{"formula": "orthorhombic In₄N₂PSb", "sg": "No. 38", "case": "Ru incorporated on the Sb sublattice, site fraction 1/4", "xc": "GGA-PBEsol", "mean density of states in a window of roughly ±0.4 eV centred on E_F [states/eV per atom]": 0.225}
{"formula": "tetragonal YIrInGa₄", "sg": "No. 123", "xc": "HSE06", "mean density of states in a window of roughly ±0.4 eV centred on E_F [states/eV per atom]": 0.241}
{"formula": "layered perovskite Sr2RuO4", "sg": "I4/mmm", "case": "Na substituting for Sr, 1 in 10", "xc": "r²SCAN", "mean density of states in a window of roughly ±0.4 eV centred on E_F [states/eV per atom]": 0.470}
{"formula": "cubic Ti₄N", "sg": "No. 221", "case": "neutral Ti self-interstitial, 35 atoms per supercell", "xc": "r²SCAN+D3(BJ)-ATM", "mean density of states in a window of roughly ±0.4 eV centred on E_F [states/eV per atom]": 0.883}